With hybrid DFT (HSE06), we obtain for a substitutional Li impurity at the Zn site (Li$_\text{Zn}$) (4-fold site) in O$_{4}$VZn$_{2}$ (space group Imma) (1 in 8) a theoretical gap between the highest occupied and lowest unoccupied levels of 1.169 eV, a net μ$_{spin}$ per cell of 3 Bohr magnetons and a highest spin magnetic moment among all atomic sites of 0.831 Bohr magnetons.

With CAM-B3LYP, we obtain for a substitutional Sb impurity at the Te site (Sb$_\text{Te}$) (site 3 of 4) in Mo$_{3}$Te$_{8}$V (space group P-6m2) (1 in 24) a theoretical gap between the highest occupied and lowest unoccupied levels of 0.000 eV, a net μ$_{spin}$ per cell of 2 Bohr magnetons and a highest spin magnetic moment among all atomic sites of 0.903 Bohr magnetons.

With HSE06+D3(BJ), we obtain for a neutral W vacancy (next to 3 S and 3 Se) in W2Mo3S6Se4 (space group Cm) (30-atom cell) a theoretical gap between the highest occupied and lowest unoccupied levels of 0.058 eV and a highest spin magnetic moment among all atomic sites of 0.004 Bohr magnetons.

With rVV10, we obtain for a substitutional Pb impurity at the As site (Pb$_\text{As}$) (site 1 of 3) in As$_{3}$SbTe$_{6}$ (space group P2$_{1}$/m) (1 in 12) a theoretical gap between the highest occupied and lowest unoccupied levels of 0.000 eV.

Calculations on a neutral vacant Bi site (Va$_\text{Bi}$) in BiGaHRb (space group P3m1) (36-atom cell) with hybrid DFT (HSE06) yield a theoretical gap between the highest occupied and lowest unoccupied levels of 0.000 eV.

Calculations on a substitutional Cr impurity at the Cu site (Cr$_\text{Cu}$) in a sheet of copper metagermanate (1 in 6) with DFT (PBEsol) yield a theoretical gap between the highest occupied and lowest unoccupied levels of 0.000 eV.

Calculations on K$_{2}$Li$_{2}$O$_{4}$Rh (space group C2/m) with HISS yield a theoretical gap between the highest occupied and lowest unoccupied levels of 2.201 eV and a highest spin magnetic moment among all atomic sites of 0.693 Bohr magnetons.

Calculations on BaF$_{6}$Os (space group R-3m) with hybrid DFT (HSE06) yield a theoretical gap between the highest occupied and lowest unoccupied levels of 2.200 eV and a highest spin magnetic moment among all atomic sites of 1.253 Bohr magnetons.

With MS2, we obtain for a substitutional Bi impurity at the Sn site (Bi$_\text{Sn}$) in a sheet of GeS$_{2}$Se$_{4}$Sn$_{2}$ (25% Bi) a theoretical gap between the highest occupied and lowest unoccupied levels of 0.000 eV.

With DFT (LDA), we obtain for the neutral Cu interstitial (Cu$_\text{i}$) in Pb$_{6}$S$_{7}$Sn (space group Immm) (28-atom cell) a theoretical gap between the highest occupied and lowest unoccupied levels of 0.000 eV.

With rev-vdW-DF2, we obtain for a neutral Mo vacancy (next to 3 S and 3 Se) in WMo3S4Se4 (space group P-6m2) (36-atom cell) a theoretical gap between the highest occupied and lowest unoccupied levels of 0.000 eV.

Calculations on a neutral O vacancy (2-fold site) in Sr3Ta2O8 (space group R-3m) (52-atom cell) with hybrid DFT (HSE06) yield a theoretical gap between the highest occupied and lowest unoccupied levels of 2.963 eV.